{"compound": "WSSe", "system": "sheet, -1% biaxial strain in its plane", "method": "PET-OMat-S (machine-learned potential)", "lowest optical phonon at the zone centre (negative if imaginary) [cm⁻¹]": 198.4}
{"compound": "Ba2FeNiO6", "space_group": "P4/mmm", "method": "DFT (PBEsol)", "density of states within about 0.2 eV of the Fermi level [states/eV per atom]": 0.704, "spin polarisation near the Fermi level [%]": -65.28, "largest spin moment on one atom [μB]": 2.681}
{"compound": "Sr2Pb2ZrSnTi2O12", "space_group": "I4mm", "method": "DFT (PBEsol)", "volume [Å³ per atom]": 13.0}
{"compound": "HfPtS2Se2", "space_group": "P3m1", "system": "-1% [1-100] uniaxial strain", "method": "r2SCAN+D3(BJ)", "energy relative to the unstrained cell [meV/atom]": 1.017, "uniaxial stress, positive in tension [GPa]": -1.405}